Within HSE06, Zn_Ga in alpha-gallium nitride (charge 0, spin 1/2, about Cs symmetry, nucleus: Ga with 4 N at 1.93 to 1.96 Å, 5.0 Å from the atom with the most spin, mean of 2 alike) (remark: the isotropic part lacks core polarization) is found to have a gallium-69 contact hyperfine constant of -23.4 MHz and a dipolar hyperfine coupling T(⁶⁹Ga) (A∥ = A_iso + 2T) of 3.15 MHz.

An O atom (bonded to 1 In, 1 Ga and 2 Zn; 2.62 Å from the defect) at an O vacancy holding one H (charge +1; as H on metal; the missing O was bonded to 1 In and 3 Zn; nearest metals Zn at 1.8 Å, Zn at 2.0 Å, In at 2.2 Å, Zn at 2.6 Å and Ga at 3.3 Å) in amorphous InGaZnO4 was studied in r²SCAN (remark: not checked against measurements; a learned potential made the glass; without the cell's charged background, about 0.2 eV higher per unit of positive charge; with the core hole its sign may differ), where its O 1s binding energy shift in the initial-state approximation, relative to the O mean in the pristine film equals 0.75 eV and its initial-state O 1s core-level shift (CLS) from the same atom's binding energy in the pristine structure equals 0.25 eV.